Computed values

Task: estimate the MACE-MPA-0 (machine-learned potential) result for the (11-20) surface plane of rhombohedral BiAlO3 (5.4 Å thick layer).
Answer: surface energy 0.47 J/m2

Q: What does DFT (LDA) give for the (11-20) surface of alpha-GeTe (space group R3m) (4.2 Å film) (remark: doubtful: it includes the strain energy of another functional's geometry)?
A: The surface energy is 0.40 J/m2.